r2SCAN+U predicts that monoclinic Ti2NiO5 (space group C2/c) has a max. atomic moment of 1.69 μ_B, a saturation magnetisation μ_0M_s of 0.00 T and an energy of the lowest non-ferromagnetic order relative to the ferromagnetic state of -3 meV per magnetic atom.